DFT results

With r²SCAN+rVV10, we obtain for orthorhombic In3PAs2 [#44] a volume of 27.2 Å³ per atom. With PET-OMAD-S (machine-learned potential), we obtain for tetragonal BaScAg2Sb4 [#99] a volume of 25.4 Å³ per atom.